Computed values

monoclinic Ba<sub>3</sub>P<sub>14</sub> (P2<sub>1</sub>/c, No. 14) by r2SCAN+rVV10 -> E<sub>f</sub> -0.62 eV/atom
alpha-copper indium diselenide, H<sub>i</sub> defect by a hydrogen-like model (on r2SCAN's band mass) (remark: a hydrogen-like estimate) -> donor ionisation energy (E<sub>C</sub> − E<sub>D</sub>) 0.00 eV, depth ΔE of the deepest defect level from the closer of E<sub>c</sub> and E<sub>v</sub> 0.00 eV
α-Ga<sub>4</sub>GeO<sub>8</sub> by a search for hops corrected in HSE06 (with a learned potential, which alone relaxed some or all structures) -> lowest barrier to long-range interstitial Cu migration with the HSE06 hybrid functional 0.11 eV
orthorhombic CaPb<sub>3</sub>Te<sub>4</sub> (Cmmm, No. 65) by HSE06 with spin-orbit coupling -> offset of the lowest direct bandgap above the fundamental bandgap (HSE06 hybrid functional with spin–orbit interaction) 0.02 eV, E<sub>g</sub>(HSE06) − E<sub>g</sub>(HSE06+SOC) 1.03 eV
orthorhombic ScNiGa<sub>2</sub> (Cmcm, No. 63) by DFT (r2SCAN) -> elongation of the equilibrium morphology 1.04, flatness of the equilibrium crystal habit 1.095, area fraction of the dominant facet family in the Wulff shape 35 %, mean surface energy of the equilibrium morphology 1.61 J/m2, formation energy at a particle size of 5 nm -0.493 eV/atom, degree of sphericity of the equilibrium crystal habit 0.96
orthorhombic Hf<sub>2</sub>AlGe<sub>3</sub> (Amm2, No. 38) by DFT (r2SCAN) -> theoretical density 9.44 g cm⁻³, energy relative to competing phases -5 meV atom⁻¹, cohesive energy 5.17 eV/atom, density of states at the Fermi level 0.23 per eV per atom
Li8TaNb7O24 (R3) by DFT (r2SCAN) -> shear modulus of elasticity 70 GPa, Young's modulus 176 GPa
tetragonal CeZnGe<sub>2</sub> (I4/mmm, No. 139) by DFT (r2SCAN) -> theoretical density 7.07 g cm⁻³, energy relative to competing phases 34 meV atom⁻¹, cohesive energy 3.84 eV/atom, density of states at the Fermi level 0.55 per eV per atom
wurtz-stannite Cu<sub>2</sub>HgSiS<sub>4</sub>, Au<sub>Cu</sub> defect by the study of a defect (r2SCAN, against HSE06's band edges) -> defect formation energy (DFE) with E<sub>F</sub> at the center of the band gap, under defect-favoring growth conditions 0.78 eV
monoclinic YGa<sub>3</sub>N<sub>4</sub> (Cm, No. 8) by DFT (r2SCAN) -> E<sub>f</sub> -0.75 eV/atom
monoclinic Ta<sub>24</sub>B<sub>6</sub>OTe<sub>47</sub> (Pm, No. 6), nonmagnetic calculation by r2SCAN+rVV10 -> theoretical density 8.50 g cm⁻³, cohesive energy 5.11 eV/atom, density of states at the Fermi level 0.245 per eV per atom
rhombohedral BiMg<sub>2</sub>FeO<sub>6</sub> (R3, No. 146) by r2SCAN+rVV10 -> shear modulus of elasticity 84 GPa, Young's modulus 215 GPa